Mg2Pb2P3As (C2, No. 5) by SCAN0 -> atomic volume 26 Å^3/atom
Si3Ge5 (R3m), -1.5% biaxial strain in the (0001) plane by HSE06 -> computed E_g (direct) 1.577 eV, strain energy E_s 6.895 meV per atom, average in-plane stress (tensile positive) -3.289 GPa
Al6P3AsSb2 (P3m1, No. 156) by r2SCAN -> polycrystalline transverse sound velocity 3.564 km s⁻¹, θ_D from elastic constants 410.4 K
LiCoFeO3 (C2, No. 5) by r2SCAN -> largest atomic spin magnetic moment 4.016 μ_B
V2MoS6 (P-1), on the lattice of V2MoSe6 by PBEsol+DMFT -> largest paramagnetic-state d-shell local moment at long times 0.797 μ_B, largest unscreened (instantaneous) d-shell local moment 1.901 μ_B, quasiparticle mass enhancement 1/Z 1.585
Ta3Nb2VAs3P3 (C2, No. 5), +3% uniaxial strain along [001] by r2SCAN -> atomic volume 17 Å^3/atom
NaAg2AlF6 (Fm-3m, No. 225) by r2SCAN -> electron effective mass m* 0.49 m0
SrNbPSe2 (P4/mmm, No. 123) by r2SCAN (remark: doubtful) -> electronic density of states near the Fermi level (within about 0.2 eV) 0.364 states/eV per atom
WCo2Cu (I4/mmm, No. 139) by MACE-MPA-0 (machine-learned potential) -> atomic volume 12 Å^3/atom
W2Pd3Pt3 (C222, No. 21) by PBEsol -> bulk modulus B_0 291 GPa
Ca3SbBrCl2 (P4/mmm, No. 123) by HSE06 -> bulk modulus B_0 33 GPa
Ni5Al (Pmmn, No. 59) by r2SCAN -> ΔE_f -0.2 eV per atom
Mo2Ni (I4/mcm, No. 140), -0.8% biaxial strain in the (001) plane by SOGGA -> electronic density of states near the Fermi level (within about 0.2 eV) 1.034 states/eV per atom, strain energy E_s 2.520 meV per atom, average in-plane stress (tensile positive) -3.541 GPa
Nb3WAl2B2 (P3m1) by MS-B86bl -> atomic volume 15 Å^3/atom
TiCoSi (Pnma), -2.4% biaxial strain in the (001) plane by MGGAC -> electronic density of states near the Fermi level (within about 0.4 eV) 0.704 states/eV per atom
Zr2TiMoSi4 (Pm, No. 6) by PBEsol -> ΔE_f -0.8 eV per atom
Bi2TaSbO8 (P2/c, No. 13) by PBEsol -> ΔE_f -1.7 eV per atom
Sc3S2 (R-3m), -1.5% biaxial strain in the (10-10) plane by r2SCAN -> atomic volume 19 Å^3/atom
Ag3CrF7 (Cm) by PBEsol -> D_calc 5.632 g/cc, average nearest-neighbor distance ⟨d_NN⟩ 1.965 Å, unit cell dimension a 8.622 Å, b lattice parameter 6.998 Å, unit-cell edge length c 6.005 Å, conventional unit cell angle β 124.1 °
ScNi2 (Fd-3m, No. 227) by r2SCAN -> electronic density of states near the Fermi level (within about 0.2 eV) 0.685 states/eV per atom
KRhF6 (R-3, No. 148), +2% biaxial strain in the (10-10) plane, other dimensions held by PBEsol -> magnetic moment per atom 0.2 μB/atom
CaBiSeS (R3m, No. 160) by PET-OMat-S (machine-learned potential) -> ΔE_f -0.9 eV per atom
Ta2TiMo5 (I4/mmm) by r2SCAN -> ΔE_f -0.1 eV per atom
CdZn2BiSb (P-3m1, No. 164), -1% biaxial strain in the (0001) plane by PET-OMAD-S (machine-learned potential) -> strain energy E_s 1.116 meV per atom, average in-plane stress (tensile positive) -0.715 GPa